Q: What does HSE give for zinc-blende strontium oxide (remark: doubtful)?
A: The ν_VRH is 0.386 and the polycrystalline longitudinal sound velocity is 4.701 km s⁻¹.
In experiments on SrO (phase not stated), the longitudinal speed of sound is 5.899 km/s (80 K, Hill average of single-crystal elastic constants). In experiments on SrO (rock salt, Fm-3m), the Poisson's ratio is 0.212 (single crystal, 300 K, Hill average from single-crystal constants, ultrasonic pulse).

Task: estimate the GGA-PBEsol result for CuPt2Co (space group P4/mmm).
Answer: ν_VRH 0.312, polycrystalline longitudinal sound velocity 4.812 km s⁻¹, polycrystalline transverse sound velocity 2.516 km s⁻¹ and Debye temperature Θ_D from the average sound velocity 355.5 K

Task: estimate the r²SCAN result for AlCr3 (space group Pm-3n).
Answer: ν_VRH 0.265, polycrystalline longitudinal sound velocity 7.867 km s⁻¹, polycrystalline transverse sound velocity 4.447 km s⁻¹ and Debye temperature Θ_D from the average sound velocity 647.0 K

Q: What does r²SCAN give for AlCoSc2 (space group P4/mmm)?
A: The ν_VRH is 0.260, the polycrystalline longitudinal sound velocity is 6.036 km s⁻¹, the polycrystalline transverse sound velocity is 3.438 km s⁻¹ and the Debye temperature Θ_D from the average sound velocity is 436.9 K.